Ti2TaSb (titanium tantalum antimonide) (space group P4_2/mmc)
functional: r2SCAN
remark: the magnetic order is undecided
largest atomic moment: 0.54 μB
magnetisation: 0.27 T
size of the spin polarisation at Fermi level: 31 %
lead of parallel spins over the best other order: 3.7 meV per magnetic atom

Mg4Ti2Ta3N9 (space group P-3m1)
functional: r2SCAN
density: 7.84 g/cm³
energy above competing phases: 68 meV/atom
cohesive energy: 6.03 eV/atom
states at Fermi level: 0.26 per eV per atom

SrSnP2 (strontium tin phosphide) (space group I-42d)
functional: HSE06+D3
formation energy: -0.64 eV per atom

SrHg3Ti4O12 (strontium mercury titanium oxide) (space group Im-3), (411) surface
functional: r2SCAN
surface energy: 1.14 J/m²

Au2InGaTe4 (space group Pccm)
functional: r2SCAN
formation energy: -0.30 eV per atom

Co2NiSi6 (cobalt nickel silicide) (space group P-3m1)
functional: r²SCAN, from the optical spectrum
plasma energy of the free electrons: 5.77 eV

ScBeB2 (scandium beryllium boride) (space group Cmcm), spin-orbit: if heavy
functional: linear response in r²SCAN
electron-phonon coupling λ: 0.30

Zr2TiS3Cl3 (space group Pmmn)
functional: r²SCAN+rVV10
contrast of the reflectance between polarisations at 633 nm: 9 points

V2C (space group Pnma), (101) surface
functional: r2SCAN
surface energy: 3.19 J/m²

ordered Ta0.25Nb0.75C (space group Cmmm)
functional: r2SCAN
volume: 11.2 Å³ per atom

Cu2CdSiTeSe3 (space group Cm)
functional: HSE06
net magnetic moment: 0.00 μB per atom

Sr2AuO3 (strontium gold oxide) (space group C2/m)
functional: r²SCAN with independent particles and HSE06's gap
spread of the onset of absorption between polarisations: 1.00 eV
electronic permittivity by independent particles: 5.68
limiting solar efficiency of a film 500 nm thick: 13.6 %
absorption coefficient at 589 nm: 0.00 per μm

Ti3P-type Nb3Si (space group P42/n)
functional: r2SCAN
calculated band gap: 0.00 eV
observed: band gap = 0 eV (Ti3P type, a metal, no gap)

NOF3 (trifluoramine oxide) (space group P6_3mc)
functional: BSE on r²SCAN
linear dichroism of the F K edge: 3.20 Mb
depth of the F K edge's first peak under the conduction band by the Bethe-Salpeter equation: 7.3 eV

MoB2O6 (space group C2)
functional: HSE06
volume: 16.0 Å³ per atom

CrPO4 (chromium phosphate) (space group Cmmm)
functional: r²SCAN+U
net magnetic moment: 0.00 μB per atom